Calculated properties

lithium nickel molybdenum oxide (Li₂Ni₂MoO₅) (space group P1̄)
functional: r²SCAN+U
heat of formation: -1.77 eV/atom

GdY(PO₄)₂ (space group I4̄m2)
functional: r2SCAN
heat of formation: -3.27 eV/atom

Lu2YS4 (space group Cmmm)
functional: r2SCAN
heat of formation: -2.29 eV/atom

Ca2Al7Si (space group P4mm)
functional: r2SCAN
heat of formation: -0.22 eV/atom

magnesium titanium carbide (Mg₂Ti₂C) (space group R3̄m)
functional: r2SCAN
heat of formation: -0.44 eV/atom

KPdIO₆ (space group P312)
functional: r²SCAN+rVV10
heat of formation: -0.78 eV/atom

indium vanadate (InVO₄) (space group I4₁/a)
functional: r2SCAN
heat of formation: -2.23 eV/atom

K2AgSbS3 (space group Cm)
functional: HSE06
heat of formation: -0.78 eV/atom

La-Zn-Tl compound LaZn₂Tl₂ (space group I4/mmm)
functional: r2SCAN
heat of formation: -0.31 eV/atom

lithium platinum telluride (LiPtTe) (space group F4̄3m)
functional: r2SCAN
heat of formation: -0.69 eV/atom

Mg2ZnP2 (space group P3m1)
functional: HSE06
heat of formation: -0.61 eV/atom

Li-Co-Al compound Li₂CoAl₃ (space group P3̄m1)
functional: r2SCAN
heat of formation: -0.23 eV/atom